## a-In–Ga–Zn–O with cation ratio In:Ga:Zn = 2:3:1, O atom (bonded to 2 Ga and 1 Zn; 2.85 Å from the defect) at an O vacancy holding two H (charge +2; as one H on metal and a hydroxyl; the missing O was bonded to 1 In and 2 Ga; nearest metals Ga at 1.9 Å, In at 1.9 Å, Ga at 3.1 Å, Ga at 3.2 Å and Ga at 3.6 Å)
LAK on r2SCAN geometries results
remark: such values missed their lab check; a learned potential made the glass; includes a lasting rearrangement of the glass
quadrupole coupling C_Q of ¹⁷O: 4.69 MHz